Calculated properties

Pt8Ni2Ge (C2/m) by r²SCAN → density of states at the Fermi energy 0.74 per eV per atom
Ag2BaO4 (I41/a) by r2SCAN+SOC → magnitude of the valence-band spin splitting 0.00 meV, valence-band spin-splitting coefficient α 0.00 eV Å, conduction-band spin splitting Δc 0.00 meV, linear spin-splitting coefficient of the conduction band 0.00 eV Å
Ni5HfP4 (Immm) by r²SCAN → average Bader volume per Hf atom 12.7 Å³, average Bader volume per Ni atom 11.6 Å³, average Bader volume per P atom 15.8 Å³
LaSbSe (P4/nmm) by r2SCAN+rVV10 → Sb quadrupolar coupling magnitude 578 MHz, highest pure quadrupole resonance frequency of antimony 173 MHz, EFG Vzz (Se) -4.77 ×10²¹ V/m², EFG asymmetry (Se) 0.00